{"formula": "Ir2RhY4 (01-12)", "sg": "#166", "case": "half a plane of Rh termination above 2 Y", "xc": "r2SCAN", "vertical relaxation of surface rhodium (negative towards the centre of the slab) [angstrom]": -0.50}
{"formula": "PrP3O9", "sg": "C2221", "case": "(010) surface, ending in 2 O over 2 P", "xc": "r2SCAN", "vertical relaxation of surface oxygen (negative towards the centre of the slab) [angstrom]": 0.04}
{"formula": "beta-ZrSi", "sg": "Cmcm", "case": "(010) surface, ending in Si over Zr", "xc": "r2SCAN", "vertical relaxation of surface silicon (negative towards the centre of the slab) [angstrom]": -0.06}
{"formula": "brannerite-type ZnV2O6", "sg": "C2/m", "case": "(201) surface, ending in O over O", "xc": "r2SCAN", "vertical relaxation of surface oxygen (negative towards the centre of the slab) [angstrom]": 0.18}
{"formula": "ordered Cd0.5Zn0.5Te (001)", "sg": "#115", "case": "half a plane of Cd termination above Te", "xc": "r2SCAN+rVV10", "vertical relaxation of surface cadmium (negative towards the centre of the slab) [angstrom]": -1.41}
{"formula": "ScBiO3 (20-1)", "sg": "#15", "case": "half a plane of Sc termination above Bi", "xc": "r2SCAN", "vertical relaxation of surface scandium (negative towards the centre of the slab) [angstrom]": -0.37}
{"formula": "Pb2CrF7", "sg": "P21/c", "case": "(011) surface, ending in F over F, F, Cr, F, Pb and F", "xc": "r2SCAN+U", "vertical relaxation of surface fluorine (negative towards the centre of the slab) [angstrom]": -0.32}
{"formula": "Sc5AsS4 (011)", "sg": "#71", "case": "half a plane of Sc termination above S, Sc, S, Sc and As", "xc": "r2SCAN", "vertical relaxation of surface scandium (negative towards the centre of the slab) [angstrom]": -0.23}
{"formula": "MgBaSi (100)", "sg": "#129", "case": "MgBaSi termination above MgBaSi", "xc": "r2SCAN", "vertical relaxation of surface barium (negative towards the centre of the slab) [angstrom]": 0.06, "vertical relaxation of surface magnesium (negative towards the centre of the slab) [angstrom]": -0.11, "vertical relaxation of surface silicon (negative towards the centre of the slab) [angstrom]": -0.28}
{"formula": "β-PtI2 (100)", "sg": "#14", "case": "I termination above Pt, I and I", "xc": "r2SCAN+rVV10", "vertical relaxation of surface iodine (negative towards the centre of the slab) [angstrom]": 0.00}
{"formula": "PtNi7Si8 (001)", "sg": "#2", "case": "Ni3PtSi4 termination above Ni4Si4", "xc": "r2SCAN", "vertical relaxation of surface nickel (negative towards the centre of the slab) [angstrom]": -0.25, "vertical relaxation of surface platinum (negative towards the centre of the slab) [angstrom]": -0.04}
{"formula": "ordered Mg0.5Cd0.5Te (112)", "sg": "#115", "case": "MgCdTe2 termination above MgCdTe2", "xc": "r2SCAN+rVV10", "vertical relaxation of surface tellurium (negative towards the centre of the slab) [angstrom]": 0.22, "vertical relaxation of surface magnesium (negative towards the centre of the slab) [angstrom]": -0.55, "vertical relaxation of surface cadmium (negative towards the centre of the slab) [angstrom]": -0.59}